Task: estimate the DFT-HSE06 result for HfTi3O8 in Cm (+2.4% shear strain between [001] and [010]).
Answer: calculated smallest direct gap 4.645 eV

Q: What does SCAN give for Al1 Ga1 In2 P4 in R3m?
A: The calculated smallest direct gap is 1.243 eV.

Q: What does PBE+D3(BJ) give for anti-Ruddlesden–Popper Ba4As2O in I4/mmm (+1.6% biaxial strain in the (100) plane)?
A: The calculated smallest direct gap is 0.603 eV.

Q: What does PBE+D3 give for Sb4Se3Te3 in Pm (-2% uniaxial strain along [100])?
A: The calculated smallest direct gap is 0.462 eV.

In the lab, SiC (3C, F-43m) shows a smallest direct gap of 6.0 eV (298 K).
Q: What does PBE0@PBE give for 4H-SiC in P63mc?
A: The calculated smallest direct gap is 5.087 eV.

Experimentally, GeO2 (P3221) has a band gap of 6.6 eV (hexagonal, quartz type).
Q: What does HSE06@PBE give for hexagonal GeO2?
A: The calculated smallest direct gap is 5.131 eV.

Q: What does DFT-r2SCAN give for Na3LiS4 in P-6m2 (-2% uniaxial strain along [0001])?
A: The calculated smallest direct gap is 1.586 eV.

Q: What does DFT-HSE06 give for Ge1 Hf1 O4 in P-4m2?
A: The calculated smallest direct gap is 2.652 eV.

Q: What does GW (G₀W₀@PBE) give for H2 K1 Na1 Te2 in Pm (+3.6% strain along [010], no Poisson relaxation)?
A: The calculated smallest direct gap is 3.743 eV.

Task: estimate the HSE06@PBE result for Al3 As2 In1 P2 in Pmm2 (-0.8% uniaxial deformation along [100]).
Answer: calculated smallest direct gap 1.992 eV

Q: What does PW91 give for O4 Si1 Zr1 in F-43m?
A: The calculated smallest direct gap is 4.934 eV.

Task: estimate the DFT-PBEsol result for a two-dimensional crystal of Sb4 Sc2 Te9.
Answer: calculated smallest direct gap 0.791 eV

Q: What does PBE0 give for Mo1 S1 Te3 W1 in P3m1?
A: The calculated smallest direct gap is 1.775 eV.

Q: What does DFT-HSE06 give for Hf1 O6 Pb2 Sn1 in Pmm2?
A: The calculated smallest direct gap is 3.517 eV.

When unstrained WO3 (P21/c) is measured, the smallest direct gap is 3.5 eV (direct optical gap, photoelectrochemical).
Task: estimate the DFT-PBEsol result for ReO3-type WO3 (+2% strain along [001], no Poisson relaxation).
Answer: calculated smallest direct gap 1.493 eV

Task: estimate the PW91 result for Al1 In1 O3 in P63/mmc (fixed InGaO3 cell).
Answer: calculated smallest direct gap 2.249 eV